Computed values

At the HSE level, Al$_{7}$AgLa$_{2}$ (space group P4mm) shows a ΔE$_{f}$ of -0.46 eV per atom.
According to DFT-LDA, TaTlBa$_{2}$O$_{6}$ (space group Fm$\bar{3}$m) (remark: doubtful: it includes the strain energy of another functional's geometry) has a ΔE$_{f}$ of -2.76 eV per atom.